First-principles data

Q: What does r2SCAN+rVV10 give for Cr2Te2ICl (space group Pmm2)?
A: The density of states at the Fermi energy is 0.18 per eV per atom.

Q: What does r2SCAN meta-GGA give for monoclinic NaAg<sub>2</sub>AlF<sub>8</sub> (space group C2/m)?
A: The formation energy per atom is -2.42 eV atom⁻¹.

Q: What does r2SCAN meta-GGA give for B2 ScRh?
A: The spectral reflectance R(λ) at 450 nm is 29 %, the spectral reflectance R(λ) at 550 nm is 45 %, the spectral reflectance R(λ) at 633 nm is 60 % and the spectral reflectance R(λ) at 650 nm is 61 %.

Q: What does r2SCAN meta-GGA give for orthorhombic Y<sub>3</sub>AsSe<sub>2</sub> (space group Immm)?
A: The spectral reflectance R(λ) at 450 nm is 18 %, the spectral reflectance R(λ) at 550 nm is 8 %, the spectral reflectance R(λ) at 633 nm is 25 % and the spectral reflectance R(λ) at 650 nm is 35 %.

Q: What does r2SCAN+U give for triclinic CaLaMnSnO<sub>6</sub> (space group P1)?
A: The bulk modulus divided by modulus of rigidity is 2.11, the longitudinal sound velocity is 6.53 km/s, the shear sound velocity is 3.52 km/s, the average elastic wave velocity v<sub>m</sub> is 3.93 km/s, the Debye temp. is 505 K and the amorphous limit of the lattice thermal conductivity is 1.4 W/m-K.

Q: What does r2SCAN meta-GGA give for tetragonal La<sub>2</sub>Pd<sub>4</sub>SnGe<sub>3</sub> (space group P-4m2)?
A: The number of 4p electrons per germanium atom in filled states is 2.8 and the occupied Ge 4p band center relative to the Fermi level is -3.05 eV.

Task: estimate the r2SCAN+rVV10 result for K3CmAs2S8 (space group C2/c).
Answer: electric field gradient V<sub>zz</sub> at As -4.20 ×10²¹ V/m², EFG asymmetry parameter η at the As site 0.14, magnitude of e²qQ/h at the As site 31.6 MHz and highest nuclear quadrupole resonance frequency of arsenic 15.9 MHz

Q: What does r2SCAN meta-GGA give for Ru2ZnSn (space group Fm-3m)?
A: The number of 4d electrons per ruthenium atom in filled states is 7.7, the occupied Ru 4d band center relative to the Fermi level is -1.87 eV, the number of 3d electrons per zinc atom in filled states is 10, the occupied Zn 3d band center relative to the Fermi level is -7.02 eV, the number of 5s electrons per tin atom in filled states is 1.3 and the occupied Sn 5s band center relative to the Fermi level is -8.38 eV.

Q: What does r2SCAN+rVV10 give for C18H15AlCl3P (space group P-1)?
A: The m<sub>e</sub>* at 15° from b is 5.3 m0, the m<sub>e</sub>* (26° from [1−1−1]) is 11 m0 and the electron effective mass at 21° from the normal to the bc plane is 24 m0.

Task: estimate the r2SCAN meta-GGA result for cubic CaAg<sub>5</sub> (space group F-43m).
Answer: ε<sub>2</sub>^inter(3 eV) 3.1 and ε<sub>2</sub>^inter(5 eV) 3.6

Task: estimate the r2SCAN meta-GGA result for Nd2WO6 (space group C2/c).
Answer: electric field gradient V<sub>zz</sub> at W 28.7 ×10²¹ V/m² and EFG asymmetry parameter η at the W site 0.50

Q: What does HSE06 hybrid DFT give for BiUS4 (space group P2/m)?
A: The computed E<sub>gap</sub> is 2.07 eV.

Q: What does r2SCAN meta-GGA give for tetragonal Pd<sub>2</sub>AgZn<sub>3</sub> (space group P4/mmm)?
A: The ε<sub>2</sub>^inter(0.5 eV) is 67, the ε<sub>2</sub>^inter(0.75 eV) is 36, the ε<sub>2</sub>^inter(1 eV) is 19, the ε<sub>2</sub>^inter(1.25 eV) is 9.9, the ε<sub>2</sub>^inter(1.5 eV) is 6.8 and the ε<sub>2</sub>^inter(2 eV) is 4.7.

Task: estimate the r2SCAN meta-GGA result for Tm2Cu2In (space group P4/mbm).
Answer: density of states at the Fermi energy 0.74 per eV per atom

Q: What does r2SCAN meta-GGA give for tetragonal MgHfAuIn (space group P4mm)?
A: The density of states at the Fermi energy is 0.47 per eV per atom.

Task: estimate the r2SCAN meta-GGA result for YHfCu (space group I4/mmm).
Answer: ε<sub>2</sub>^inter(3 eV) 10 and ε<sub>2</sub>^inter(5 eV) 5.9

Task: estimate the r2SCAN meta-GGA result for tetragonal ZrTiZn<sub>2</sub> (space group P4/mmm).
Answer: electric field gradient V<sub>zz</sub> at Zr -1.42 ×10²¹ V/m², EFG asymmetry parameter η at the Zr site 0.00, magnitude of e²qQ/h at the Zr site 6.02 MHz, highest nuclear quadrupole resonance frequency of zirconium 1.81 MHz, electric field gradient V<sub>zz</sub> at Ti 0.48 ×10²¹ V/m² and EFG asymmetry parameter η at the Ti site 0.00

Task: estimate the r2SCAN+rVV10 result for orthorhombic thallium tin trichloride (space group Cmcm).
Answer: energy offset between the first and second valence bands 0.66 eV

Task: estimate the r2SCAN+U+rVV10 result for monoclinic Ni<sub>2</sub>CoCl<sub>6</sub> (space group C2/m).
Answer: conduction-band effective mass 33.00 m0

Q: What does r2SCAN meta-GGA give for rhombohedral ScZr<sub>2</sub>Zn<sub>9</sub> (space group R-3m)?
A: The stiffness coefficient c<sub>11</sub> is 177 GPa, the stiffness coefficient c<sub>12</sub> is 67.7 GPa, the stiffness coefficient c<sub>13</sub> is 69.9 GPa, the stiffness coefficient c<sub>33</sub> is 181 GPa, the stiffness coefficient c<sub>44</sub> is 61.7 GPa and the stiffness coefficient c<sub>14</sub> is -1.9 GPa.

Q: What does r2SCAN meta-GGA give for V4SiC2P (space group P-6m2)?
A: The shear modulus G is 130 GPa, the E-modulus is 327 GPa, the Poisson's coefficient ν is 0.26, the density is 5.35 g/cm^3, the modulus of hydrostatic compression is 224 GPa and the universal anisotropy index A^U is 0.88.

Task: estimate the r2SCAN meta-GGA result for K2NaLuF6 (space group Fm-3m).
Answer: mean atomic volume 16.2 A^3/atom

Q: What does r2SCAN meta-GGA give for hexagonal La<sub>2</sub>Ag<sub>2</sub>GeSi (space group P-6m2)?
A: The mean atomic volume is 23.9 A^3/atom.

Task: estimate the r2SCAN meta-GGA result for orthorhombic Eu<sub>2</sub>Ir<sub>2</sub>GeC (space group Immm).
Answer: Eu 5d contribution to N(E<sub>F</sub>) in states per eV per Eu atom 0.18, Eu 4f contribution to N(E<sub>F</sub>) in states per eV per Eu atom 1.10, Ir 5d contribution to N(E<sub>F</sub>) in states per eV per Ir atom 0.21, Ge 4s contribution to N(E<sub>F</sub>) in states per eV per Ge atom 0.012, Ge 4p contribution to N(E<sub>F</sub>) in states per eV per Ge atom 0.21 and C 2p contribution to N(E<sub>F</sub>) in states per eV per C atom 0.15

Q: What does r2SCAN meta-GGA give for tetragonal BaCu<sub>2</sub>S<sub>2</sub> (space group I4<sub>1</sub>/amd)?
A: The electric field gradient V<sub>zz</sub> at Ba is 1.83 ×10²¹ V/m², the EFG asymmetry parameter η at the Ba site is 0.00, the magnitude of e²qQ/h at the Ba site is 10.4 MHz, the highest nuclear quadrupole resonance frequency of barium is 5.22 MHz, the electric field gradient V<sub>zz</sub> at Cu is -10.5 ×10²¹ V/m² and the EFG asymmetry parameter η at the Cu site is 0.14.

Task: estimate the r2SCAN meta-GGA result for Y3AuS6 (space group P-1).
Answer: stiffness coefficient c<sub>45</sub> 0.0 GPa, stiffness coefficient c<sub>46</sub> 7.5 GPa and stiffness coefficient c<sub>56</sub> -1.2 GPa

Task: estimate the r2SCAN meta-GGA result for tetragonal CrRh<sub>2</sub>Ir (space group P4/mmm).
Answer: computed band gap in the presence of spin-orbit coupling 0.00 eV

Task: estimate the r2SCAN meta-GGA result for rhombohedral BaNi<sub>3</sub> (space group R-3m).
Answer: magnetic moment per atom 0.13 μ_B/atom

Task: estimate the r2SCAN meta-GGA result for Ni2PdSb6 (space group P-31m).
Answer: real dielectric function ε<sub>1</sub>(633 nm) -3.4 and imaginary part of the dielectric function at 633 nm 38

Q: What does r2SCAN meta-GGA give for Y5CN4 (space group R-3m)?
A: The ⟨q<sub>Bader</sub>⟩(Y) is 1.94 e, the ⟨q<sub>Bader</sub>⟩(C) is -1.88 e and the ⟨q<sub>Bader</sub>⟩(N) is -1.96 e.

Task: estimate the r2SCAN meta-GGA result for TaMnRuAl (space group P4mm).
Answer: formation energy per atom -0.42 eV atom⁻¹

Q: What does r2SCAN meta-GGA give for orthorhombic K<sub>2</sub>GdF<sub>5</sub> (space group Pnma)?
A: The magnitude of e²qQ/h at the Gd site is 329 MHz and the highest nuclear quadrupole resonance frequency of gadolinium is 171 MHz.